DFT results

crystal	symmetry	system	functional	remark	result
La2YAl3O9	#65	+3% biaxial strain parallel to (001), zero out-of-plane strain	RPBE	-	calculated smallest direct gap 3.319 eV
calcite-type GaBO3	#167	(0001) in-plane biaxial strain of +1.2%	r2SCAN	-	strain normal to the (0001) plane -0.931 %
PtCuAl3	#156	-	PBE	-	elastic constant C33 292.0 GPa; elastic constant C44 67.50 GPa; Poisson's ratio (Hill average) 0.264; longitudinal speed of sound in a polycrystal 5.515 km/s; transverse speed of sound in a polycrystal 3.125 km/s; elastic Debye temperature 412.4 K
Ag2CuSn	P3m1	-	PBEsol	doubtful	density of states within about 0.2 eV of the Fermi level 0.310 states/eV per atom